- cubic Sm3GaC in Pm-3m: r2SCAN + SOC (remark: The undoped crystal's own electrons and holes change the coefficient by 10 μV/K or more up to 10²⁰ per cm³ at 300 K, up to 10²¹ at 600 K and up to 10²¹ at 900 K, and the second set's often at heavier doping and lower temperature too. Those values hang on the overlap, and on giving electrons and holes the same relaxation time. r2SCAN can close a real gap) undoped Seebeck coefficient (300 K) 22 μV/K, undoped Seebeck coefficient (600 K) 29 μV/K, undoped Seebeck coefficient (900 K) 26 μV/K
- trigonal Ba3Ir2H12 in P-3m1, free holes: HSE06 + SOC (remark: The holes are so heavy that they may hop rather than move in bands, which the calculation assumes) Seebeck coefficient at 900 K (doping 1e+18 per cm³) 849 μV/K, Seebeck coefficient at 900 K (doping 1e+19 per cm³) 651 μV/K, Seebeck coefficient at 900 K (doping 1e+20 per cm³) 452 μV/K, Seebeck coefficient at 900 K (doping 1e+21 per cm³) 251 μV/K